| Crystal | Symmetry | System | Functional | Remark | Result |
|---|---|---|---|---|---|
| Al₃N₄Y | Cm, #8 | K_Y, chemically ordered alloy, growth conditions giving the lowest formation energy, Δμ(K) = 0 eV, Δμ(Y) = -2.89 eV with respect to elemental K and Y | r2SCAN with HSE06 band edges | the host itself is unstable; the chemical potentials are unsure; not checked against measurements | E_form at the VBM (q = +3) 1.99 eV; E_form at the VBM (q = +1) 3.79 eV; E_form at the VBM (q = 0) 4.93 eV; E_form at the VBM (q = -1) 6.47 eV; E_form at the VBM (q = -2) 8.46 eV; defect formation energy E^f for a mid-gap Fermi level 4.62 eV |
| the aqueous equilibrium [Ag(C2H3N3)(H2O)2]⁺ + C2H3N3 ⇌ [Ag(C2H3N3)2]⁺ + 2 H2O | - | ligand, in any protonation state: 1,2,4-triazole | ωB97M-V/C-PCM//B3LYP-D4 with no outer waters | the same calculation in ωB97M-V/SMD missed its lab check | log₁₀ K_bind (25 °C) 4.0 |
| N₃Nb₄ | I4/mmm, #139 | Ta diffusion by exchange with a vacancy, Nb-site species + V_Nb pair, chemical-potential range cut off by elemental precipitation or spontaneous vacancies, stability against other compounds not imposed | RPBE on r2SCAN geometries | the same calculation in r2SCAN missed its lab check; diffusion in real samples may be far faster | Nb-rich activation energy for diffusion via equilibrium vacancies 4.61 eV; N-rich activation energy for diffusion via equilibrium vacancies 3.24 eV |
| the reaction Pt(CH3)2(CO)2* + O* → Pt(CH2)(CH3)(CO)2* + OH* on Pt(111) | - | - | RPBE//rev-vdW-DF2 | this method puts whole depositions too far uphill; a bond is so stretched that an adsorbate may be little more than its pieces; a ligand is bound by another atom than usual | reaction energy for separately adsorbed reactants and products -0.16 eV |